Relaxed structures from a DFT study of Zn on Al's site at the As core of the 90° Shockley partial in AlAs (F-43m)

They can include metastable forms and reference structures, such as a clean host or a free molecule. Learned potentials proposed many of the starting structures, and made any amorphous part.

The defect in the dipole's cell (Al287As288Zn, charge -1), relaxed in r2SCAN:
576
Lattice="19.6482 -19.728 0.0167 22.0094 19.728 -0.0284 0 0 16.0645" pbc="T T T"
As 15.683 -13.552 0.012
Al 18.016 -12.723 0.019
As 10.987 -10.263 0.021
As 17.984 -10.264 0.015
Al 20.326 -9.466 0.029
As 20.338 -6.993 0.014
As 27.227 -7.005 0.004
Al 15.73 -6.153 0.009
Al 22.655 -6.172 0.012
Al 29.533 -6.222 0.023
Al 8.615 -6.123 0.018
As 29.604 -3.751 0.018
As 36.277 -3.798 -0.007
As 8.52 -3.668 0.018
As 22.792 -3.7 0.002
Al 3.815 -2.86 0.01
Al 18.216 -2.867 0.001
Al 1.1 0.423 0.013
Al 7.931 0.403 0.038
As 35.474 2.835 0.01
As 21.198 2.878 -0.006
Al 23.525 3.715 -0.007
Al 37.802 3.717 -0.013
Al 16.688 3.757 -0.001
As 30.651 6.119 0.039
As 16.755 6.2 0.007
As 23.636 6.175 -0.001
Al 19.05 7.003 0.001
Al 25.965 6.991 0.005
Al 32.99 6.977 0.005
As 12.155 9.419 -0.01
As 19.067 9.455 0.007
As 26 9.455 0.001
Al 14.455 10.214 0.029
Al 21.367 10.285 -0.003
Al 28.328 10.283 0.012
As 21.323 12.744 -0.007
As 28.301 12.747 -0.005
Al 16.718 13.481 -0.002
Al 23.631 13.57 -0.011
As 23.512 16.029 -0.024
Al 18.883 16.832 -0.023
As 3.435 -0.416 0.071
Al 30.635 3.637 0.1
As 14.429 12.662 0.075
Al 31.918 -3.022 0.231
Al 13.98 0.612 0.251
As 32.476 -0.612 0.744
Al 11.654 0.604 1.36
As 34.777 -0.618 1.75
As 12.264 -3.577 1.858
As 28.851 -0.476 1.943
Al 24.373 0.428 1.935
As 10.97 2.93 1.92
As 16.978 -16.84 2.014
Al 19.293 -15.998 2.018
As 19.178 -13.549 2.022
As 26.062 -13.525 1.991
Al 14.481 -12.754 2.023
Al 21.492 -12.705 2.004
As 14.472 -10.276 2.009
As 21.447 -10.276 2.02
As 28.335 -10.279 1.998
Al 16.825 -9.461 2.045
Al 23.729 -9.466 2.002
Al 30.647 -9.53 2.01
Al 9.831 -9.397 2.035
As 30.641 -7.093 2.016
As 16.867 -6.983 2.022
As 23.783 -6.999 2.016
As 9.845 -6.905 2.023
Al 19.215 -6.163 2.044
Al 26.084 -6.195 2.008
Al 12.2 -6.062 1.954
As 5.031 -3.669 2.026
As 19.331 -3.691 2.014
As 26.196 -3.727 2.002
Al 35.148 -3.049 2.018
Al 21.67 -2.862 2.008
Al 28.498 -2.938 2.017
Al 14.711 -2.82 1.987
As 22.026 -0.407 1.986
Al 17.55 0.409 2.032
Al 39.32 0.439 1.969
As 4.225 2.87 2
As 17.77 2.872 2.007
As 24.696 2.88 1.992
Al 34.198 3.591 2.021
Al 20.071 3.706 2.008
Al 27.061 3.684 2.003
Al 6.487 3.757 1.962
Al 13.235 3.792 1.971
As 34.148 6.086 2.003
As 13.296 6.229 2.006
As 20.179 6.166 2.009
As 27.142 6.153 2.009
Al 8.709 7.008 1.957
Al 15.602 6.985 2.015
Al 22.487 7.001 2.009
As 15.612 9.43 2.033
As 22.522 9.464 2.008
As 29.515 9.451 2.021
Al 17.906 10.252 2.016
Al 24.839 10.292 2.008
As 17.867 12.707 2.017
As 24.811 12.757 2.001
Al 20.156 13.549 2.002
Al 27.133 13.596 2.005
As 20.037 16.008 1.987
Al 22.325 16.853 1.983
As 21.987 19.306 1.985
Al 32.93 -6.312 2.124
Al 7.36 -2.79 2.06
As 15.276 -0.422 2.063
Al 4.643 0.427 2.055
Al 29.487 6.966 2.05
As 7.023 -0.343 2.179
As 31.764 2.784 2.155
As 32.89 -3.874 2.266
Al 31.079 0.413 2.478
As 11.798 -0.389 3.676
Al 11.209 -2.761 3.928
As 38.114 -0.422 3.918
Al 27.704 0.417 3.899
Al 35.736 0.418 3.888
Al 9.864 3.782 3.949
As 20.442 -16.848 4.023
Al 22.743 -16.01 4.026
As 15.674 -13.571 4.022
As 22.622 -13.561 4.021
Al 17.997 -12.707 4.022
Al 24.917 -12.737 4.014
As 10.991 -10.273 4.035
As 17.984 -10.275 4.021
As 24.875 -10.288 4.015
Zn 20.302 -9.459 4.023
Al 27.173 -9.502 4.008
Al 13.322 -9.403 4.014
As 27.182 -7.059 4.015
As 20.347 -7.002 4.018
As 13.344 -6.911 3.994
Al 29.493 -6.346 4.024
Al 22.626 -6.165 4.014
Al 15.713 -6.131 4.027
Al 8.689 -6.005 4.034
As 29.491 -3.923 4.008
As 36.283 -3.774 4.048
As 15.809 -3.659 4.036
As 22.793 -3.698 4.01
As 8.717 -3.49 4.038
Al 3.794 -2.869 4.024
Al 18.194 -2.853 4.023
Al 25.102 -2.878 4.005
As 3.442 -0.42 4.016
As 25.406 -0.42 3.977
Al 1.123 0.43 3.997
Al 14.096 0.389 4.038
Al 20.923 0.422 4.027
As 28.214 2.842 4.033
As 14.326 2.863 3.964
As 21.212 2.878 4.012
As 35.448 2.857 4.009
As 7.563 3.013 3.996
Al 16.623 3.686 4.006
Al 23.539 3.712 4.004
Al 37.792 3.705 3.986
As 16.722 6.147 4.02
As 9.856 6.228 3.959
As 23.65 6.177 4.011
Al 12.152 7.011 4.008
Al 19.024 6.972 4.016
Al 25.979 7.004 4.014
Al 32.992 6.965 4.019
As 12.149 9.45 4.017
As 19.054 9.43 4.019
As 26.023 9.477 4.012
Al 14.461 10.204 4.047
Al 21.354 10.27 4.015
Al 28.355 10.324 4.021
As 21.315 12.73 4.009
As 28.362 12.81 4.008
Al 16.719 13.497 4.033
Al 23.621 13.561 4.005
As 23.497 16.018 3.993
Al 18.879 16.853 3.985
As 18.583 -0.407 4.08
As 30.648 6.112 4.082
As 14.446 12.641 4.091
Al 30.622 3.631 4.151
Al 31.7 -3.047 4.269
Al 8.046 0.614 4.271
As 31.189 -0.627 4.803
Al 10.368 0.601 5.381
As 28.877 -0.621 5.78
As 34.806 -0.482 5.928
Al 39.301 0.427 5.936
As 10.98 2.935 5.936
As 16.958 -16.85 6.023
Al 19.281 -16.009 6.028
As 19.169 -13.557 6.025
As 26.059 -13.524 6.036
Al 14.515 -12.716 6.027
Al 21.485 -12.715 6.039
As 21.44 -10.286 6.024
As 28.336 -10.278 6.016
As 14.486 -10.249 6.024
Al 16.836 -9.453 5.999
Al 23.722 -9.476 6.028
Al 30.643 -9.509 6.043
Al 9.832 -9.4 6.042
As 16.88 -6.983 6.02
As 23.768 -7.012 6.018
As 9.844 -6.909 6.039
Al 19.223 -6.161 5.996
Al 26.07 -6.224 6.024
Al 12.197 -6.062 6.021
As 26.157 -3.767 6.021
As 5.008 -3.7 6.024
As 19.34 -3.695 6.026
As 12.254 -3.574 6.023
Al 28.462 -3.044 6.005
Al 21.677 -2.867 6.018
Al 35.124 -2.947 6.038
Al 7.324 -2.807 6.029
As 22.042 -0.416 6.028
Al 24.356 0.44 6.004
As 4.215 2.875 6.023
As 17.747 2.867 6.02
As 24.681 2.89 6.02
Al 13.267 3.723 5.98
Al 20.061 3.694 6.016
Al 27.032 3.707 6.019
Al 6.487 3.757 6.03
As 13.29 6.177 6.001
As 20.173 6.158 6.022
As 27.133 6.17 6.029
As 34.195 6.164 6.026
Al 8.711 7.003 5.979
Al 15.592 6.969 6.03
Al 22.484 6.991 6.018
As 22.518 9.453 6.021
As 29.51 9.466 6.036
Al 17.906 10.236 6.028
Al 24.836 10.279 6.02
As 17.876 12.688 6.028
As 24.801 12.741 6.012
Al 20.157 13.554 6.015
Al 27.122 13.574 6.01
As 20.037 16.017 5.997
Al 22.327 16.86 5.998
As 22.003 19.317 5.972
As 30.639 -7.068 6.053
Al 32.939 -6.304 6.111
Al 14.672 -2.797 6.061
As 6.748 -0.41 6.102
Al 4.476 0.417 6.062
Al 17.382 0.418 6.072
Al 34.274 3.701 6.051
Al 29.476 6.988 6.066
As 15.609 9.417 6.052
As 32.907 -3.862 6.198
As 14.997 -0.349 6.185
As 31.942 2.835 6.175
Al 32.593 0.456 6.489
As 10.222 -0.407 7.681
Al 10.842 -2.786 7.936
Al 27.94 0.419 7.915
Al 35.962 0.402 7.888
As 20.432 -16.852 8.039
Al 22.735 -16.023 8.046
As 15.683 -13.552 8.04
As 22.634 -13.57 8.041
Al 18.016 -12.723 8.034
Al 24.919 -12.7 8.032
As 17.983 -10.264 8.032
As 24.904 -10.251 8.032
Al 20.324 -9.465 8.016
Al 27.208 -9.462 8.027
Al 13.325 -9.427 8.031
As 13.371 -6.953 8.009
As 20.338 -6.992 8.029
As 27.227 -7.004 8.033
Al 15.73 -6.154 8.023
Al 22.655 -6.171 8.026
Al 8.615 -6.123 8.049
As 36.277 -3.798 8.026
As 8.52 -3.668 8.049
As 15.856 -3.693 8.028
As 22.793 -3.7 8.03
Al 3.815 -2.86 8.041
Al 18.215 -2.866 8.033
Al 25.112 -2.87 8.022
As 18.585 -0.421 8.029
As 25.561 -0.42 7.953
As 38.264 -0.433 7.975
Al 1.1 0.422 8.044
Al 20.902 0.424 8.014
As 35.474 2.835 8.041
As 7.628 2.877 8.009
As 21.198 2.878 8.028
As 28.244 2.861 8.006
As 14.405 3.013 8.015
Al 23.525 3.715 8.026
Al 37.802 3.717 8.016
Al 9.883 3.764 7.95
Al 16.688 3.757 8.031
As 9.854 6.208 7.981
As 16.755 6.2 8.039
As 23.636 6.175 8.032
Al 12.159 6.978 8.01
Al 19.05 7.003 8.033
Al 25.965 6.991 8.038
Al 32.99 6.977 8.037
As 12.154 9.419 8.021
As 19.067 9.455 8.039
As 26 9.455 8.033
Al 21.367 10.285 8.029
Al 28.328 10.283 8.045
As 21.323 12.744 8.025
As 28.301 12.747 8.027
Al 16.718 13.481 8.03
Al 23.631 13.57 8.021
As 23.512 16.029 8.008
Al 18.883 16.832 8.01
As 10.986 -10.263 8.057
Al 29.533 -6.222 8.054
As 29.604 -3.751 8.051
As 3.436 -0.416 8.102
Al 7.931 0.403 8.069
Al 30.635 3.637 8.133
As 30.651 6.119 8.072
Al 14.455 10.214 8.06
As 14.429 12.662 8.107
Al 31.918 -3.022 8.263
Al 13.98 0.612 8.282
As 32.476 -0.612 8.777
Al 11.654 0.603 9.39
As 34.778 -0.616 9.783
As 12.262 -3.576 9.891
As 16.978 -16.839 10.044
Al 19.295 -16.007 10.048
As 19.176 -13.553 10.045
As 26.067 -13.528 10.022
Al 14.485 -12.755 10.05
Al 21.492 -12.733 10.044
As 14.479 -10.275 10.046
As 21.451 -10.276 10.046
As 28.341 -10.28 10.03
Al 23.758 -9.456 10.04
Al 30.653 -9.529 10.042
Al 16.824 -9.45 10.04
As 30.642 -7.093 10.048
As 23.786 -6.995 10.039
Al 19.202 -6.167 10.038
Al 26.093 -6.193 10.037
Al 12.199 -6.06 9.984
As 26.195 -3.726 10.032
Al 21.672 -2.865 10.034
Al 28.499 -2.937 10.049
Al 14.709 -2.819 10.017
As 28.851 -0.475 9.975
As 22.025 -0.411 10.019
Al 24.373 0.426 9.967
Al 39.32 0.439 10.001
As 4.229 2.865 10.032
As 10.97 2.93 9.951
As 17.769 2.873 10.04
As 24.696 2.878 10.024
Al 20.071 3.706 10.041
Al 27.06 3.683 10.035
Al 6.491 3.753 9.995
Al 13.235 3.792 10.002
As 34.151 6.087 10.035
As 13.296 6.229 10.037
As 20.179 6.166 10.042
As 27.142 6.152 10.042
Al 8.714 7.007 9.989
Al 15.603 6.986 10.046
Al 22.487 7.001 10.041
As 22.522 9.464 10.04
Al 17.907 10.252 10.047
Al 24.839 10.292 10.04
As 17.867 12.707 10.049
As 24.81 12.756 10.033
Al 20.156 13.549 10.034
Al 27.133 13.596 10.037
As 20.037 16.008 10.019
Al 22.325 16.853 10.015
As 21.987 19.306 10.016
Al 9.829 -9.396 10.068
As 16.86 -6.978 10.051
As 9.844 -6.904 10.056
As 5.031 -3.669 10.058
As 19.333 -3.698 10.05
Al 35.149 -3.048 10.051
Al 7.36 -2.791 10.091
As 15.275 -0.422 10.096
Al 4.645 0.423 10.087
Al 17.548 0.411 10.066
Al 34.2 3.592 10.053
Al 29.487 6.966 10.083
As 15.613 9.431 10.064
As 29.514 9.451 10.055
Al 32.931 -6.312 10.156
As 7.024 -0.345 10.21
As 31.766 2.784 10.188
As 32.891 -3.873 10.299
Al 31.079 0.413 10.51
As 11.797 -0.388 11.707
Al 27.702 0.415 11.931
Al 35.738 0.422 11.92
Al 24.93 -12.745 12.046
As 24.887 -10.293 12.048
Al 27.188 -9.501 12.041
Al 13.324 -9.4 12.047
As 27.184 -7.058 12.048
As 20.342 -6.995 12.05
As 13.342 -6.909 12.026
Al 22.659 -6.17 12.047
As 29.491 -3.923 12.041
As 22.787 -3.706 12.043
Al 25.102 -2.884 12.038
Al 11.207 -2.761 11.96
As 3.442 -0.423 12.048
As 25.403 -0.424 12.009
As 38.115 -0.421 11.951
Al 1.124 0.427 12.03
As 14.325 2.863 11.996
As 21.211 2.876 12.044
As 35.453 2.863 12.041
As 7.566 3.01 12.029
Al 16.622 3.688 12.039
Al 23.538 3.711 12.036
Al 37.799 3.708 12.019
Al 9.867 3.78 11.981
As 9.86 6.226 11.991
As 23.65 6.176 12.043
Al 12.155 7.011 12.04
Al 19.024 6.972 12.048
Al 25.978 7.004 12.047
As 12.153 9.449 12.049
As 26.022 9.476 12.045
Al 21.354 10.27 12.047
As 21.315 12.73 12.042
As 28.361 12.81 12.04
Al 23.621 13.56 12.038
As 23.497 16.017 12.025
Al 18.88 16.853 12.018
As 20.443 -16.85 12.055
Al 22.748 -16.023 12.058
As 15.681 -13.561 12.055
As 22.631 -13.569 12.053
Al 18.013 -12.734 12.054
As 10.993 -10.272 12.068
As 17.981 -10.274 12.052
Al 20.309 -9.459 12.051
Al 29.497 -6.345 12.056
Al 15.707 -6.126 12.059
Al 8.688 -6.005 12.067
As 36.283 -3.773 12.081
As 15.806 -3.657 12.068
As 8.716 -3.49 12.071
Al 3.794 -2.872 12.057
Al 18.191 -2.856 12.055
As 18.582 -0.41 12.112
Al 14.094 0.389 12.07
Al 20.922 0.42 12.059
As 28.214 2.84 12.065
As 16.722 6.148 12.053
As 30.649 6.113 12.115
Al 32.994 6.966 12.051
As 19.054 9.43 12.051
Al 14.464 10.205 12.08
Al 28.353 10.324 12.054
As 14.447 12.642 12.123
Al 16.72 13.497 12.065
Al 30.622 3.631 12.183
Al 31.7 -3.047 12.302
Al 8.047 0.611 12.304
As 31.188 -0.626 12.836
Al 10.369 0.6 13.415
As 28.876 -0.621 13.812
As 28.343 -10.28 14.048
Al 28.463 -3.043 14.038
As 34.806 -0.48 13.959
Al 24.356 0.438 14.037
Al 39.301 0.427 13.969
As 10.98 2.934 13.969
Al 13.267 3.723 14.013
Al 20.06 3.694 14.047
As 13.291 6.177 14.034
Al 8.716 7.002 14.011
As 24.801 12.741 14.044
Al 20.158 13.554 14.048
Al 27.122 13.573 14.043
As 20.037 16.017 14.029
Al 22.327 16.86 14.031
As 22.003 19.317 14.005
As 16.959 -16.848 14.057
Al 19.283 -16.017 14.064
As 19.168 -13.561 14.067
As 26.065 -13.528 14.069
Al 14.519 -12.717 14.066
Al 21.486 -12.742 14.065
As 21.442 -10.284 14.059
As 14.495 -10.248 14.052
Al 23.75 -9.466 14.056
Al 30.649 -9.509 14.075
Al 9.83 -9.4 14.074
Al 16.838 -9.441 14.068
As 30.64 -7.068 14.086
As 16.872 -6.978 14.055
As 23.771 -7.008 14.06
As 9.844 -6.908 14.071
Al 32.94 -6.303 14.143
Al 19.212 -6.167 14.066
Al 26.079 -6.222 14.059
Al 12.196 -6.061 14.056
As 26.156 -3.766 14.055
As 5.008 -3.7 14.056
As 19.342 -3.704 14.053
As 12.252 -3.573 14.055
Al 21.679 -2.871 14.056
Al 35.124 -2.945 14.07
Al 7.324 -2.808 14.062
Al 14.67 -2.797 14.096
As 6.75 -0.412 14.136
As 22.041 -0.419 14.059
Al 4.477 0.412 14.094
Al 17.38 0.419 14.103
As 4.219 2.87 14.055
As 17.745 2.868 14.051
As 24.681 2.888 14.052
Al 27.032 3.706 14.051
Al 34.277 3.703 14.084
Al 6.491 3.753 14.062
As 20.172 6.158 14.054
As 27.133 6.17 14.061
As 34.199 6.166 14.058
Al 15.592 6.969 14.063
Al 22.484 6.99 14.05
Al 29.475 6.988 14.098
As 15.609 9.418 14.085
As 22.518 9.453 14.053
As 29.51 9.466 14.068
Al 17.907 10.237 14.06
Al 24.835 10.279 14.052
As 17.876 12.688 14.061
As 32.908 -3.861 14.23
As 14.995 -0.348 14.217
As 31.944 2.836 14.207
Al 32.594 0.456 14.521
As 10.222 -0.407 15.715
Al 27.94 0.419 15.948
Al 35.962 0.402 15.92
As 13.372 -6.953 16.041
Al 10.842 -2.786 15.97
As 25.561 -0.42 15.986
As 38.264 -0.433 16.007
Al 20.902 0.424 16.046
As 7.628 2.877 16.044
As 28.243 2.861 16.037
As 14.405 3.013 16.048
Al 9.883 3.764 15.984
As 9.853 6.208 16.016
Al 12.158 6.978 16.043
As 20.432 -16.852 16.075
Al 22.736 -16.023 16.073
As 22.634 -13.57 16.069
Al 24.919 -12.7 16.061
As 24.905 -10.252 16.063
Al 27.208 -9.463 16.055
Al 13.326 -9.427 16.066
As 15.856 -3.693 16.059
Al 25.112 -2.87 16.058
As 18.585 -0.421 16.056
